Task: estimate the DFT-HSE06 result for FrCsKNbO<sub>4</sub> (space group No. 82).
Answer: calculated band gap 4.93 eV

Task: estimate the DFT-r2SCAN result for Ba2La2Zr3TiN10 (space group I4mm).
Answer: calculated band gap 0.00 eV

Q: What does DFT-HSE06 give for the (11-20) surface of MgZn4S4Te (space group R3m) (5.9 Å film)?
A: The calculated band gap is 3.09 eV.

Task: estimate the HSE06+D3(BJ) result for a sheet of BiSF (space group Pnma) (3 layers).
Answer: calculated band gap 2.69 eV

Task: estimate the DFT-r2SCAN result for the IrPTe(010) surface (space group No. 31) (19.6 Å film).
Answer: calculated band gap 0.00 eV

Task: estimate the r²SCAN+SOC result for the (110) surface of TiNb (space group I4/mmm) (11.4 Å film).
Answer: calculated band gap 0.00 eV

Q: What does DFT-PBEsol give for the (100) surface of HfNb2Si2 (space group P4/mbm) (3.4 Å film)?
A: The calculated band gap is 0.00 eV.

Q: What does B3LYP give for GaB<sub>4</sub>As<sub>2</sub>P<sub>2</sub>Sb (space group No. 1)?
A: The calculated band gap is 2.13 eV.

Task: estimate the DFT (LDA) result for a (11-20)-oriented surface of CsScCdCl<sub>6</sub> (cesium scandium cadmium chloride) (space group No. 149) (6.7 Å film).
Answer: calculated band gap 3.38 eV

Task: estimate the DFT-HSE06 result for ordered Al<sub>0.75</sub>In<sub>0.25</sub>N (space group No. 221).
Answer: calculated band gap 3.26 eV

Task: estimate the DFT-HSE06 result for a (110) film of Ba2ZnIn (about 14 Å thick).
Answer: calculated band gap 0.00 eV

Q: What does DFT-r2SCAN give for MgScGaSe4 (magnesium scandium gallium selenide) (space group No. 16)?
A: The calculated band gap is 1.51 eV.

Task: estimate the DFT-HSE06 result for MoCl<sub>4</sub> (molybdenum chloride) (space group No. 12).
Answer: calculated band gap 1.00 eV

Task: estimate the DFT-r2SCAN result for Sc<sub>12</sub>Ir<sub>2</sub>TeSe<sub>3</sub> (space group No. 174).
Answer: calculated band gap 0.00 eV

Q: What does SCAN give for Cs<sub>4</sub>CdFeF<sub>8</sub> (cesium cadmium iron fluoride) (space group No. 65)?
A: The calculated band gap is 0.96 eV.

Q: What does DFT-HSE06 give for a (11-20)-oriented surface of HfZrPd<sub>4</sub>In<sub>2</sub> intermetallic (space group No. 187) (6.7 Å film)?
A: The calculated band gap is 0.00 eV.